Simulation summary

MnCo4Ga3 (Pmmm) by r2SCAN -> computed band gap Eg 0.00 eV
LiSc2Ti2N5 (P-1) by HSE06 -> V/N 10.1 A^3/atom
β-ZnP2 by derived from a search for surface states (r²SCAN) -> semi-local surface gap normalised to the bulk value, Eg,surf/Eg,bulk 100 %
LaScHf2N4 (R-3m) by r2SCAN -> total magnetic moment per atom 0.00 μB/atom
K3Fe2Co10As36 (P-3) by PBEsol -> mass per unit volume 6.98 g/cc, decomposition energy (negative if stable) -10 meV atom⁻¹, electronic density of states at the Fermi level N(EF) 0.24 per eV per atom
Tm5PdGe2 (Cmcm) by r2SCAN -> mass per unit volume 9.64 g/cc, decomposition energy (negative if stable) 20 meV atom⁻¹, electronic density of states at the Fermi level N(EF) 0.32 per eV per atom
Ho2ScHfRe6Os2 (P3m1) by r2SCAN (remark: 4f moments left out) -> total magnetic moment per atom 0.00 μB/atom
Hf3SeS (I4mm) by r²SCAN+rVV10 -> computed band gap Eg 0.00 eV
LiSc2PSe2 (P-3m1) by r²SCAN+rVV10 -> bulk modulus B 65 GPa
monoclinic RhBi2 by r²SCAN+rVV10 -> shear modulus 46 GPa, Young's modulus 119 GPa
Pt8Hg (P-3m1) by r2SCAN -> total magnetic moment per atom 0.00 μB/atom
orthorhombic ZnGeN2 (Pna21), (110) surface by r2SCAN (remark: may be polar) -> E_surf 1.95 J/m²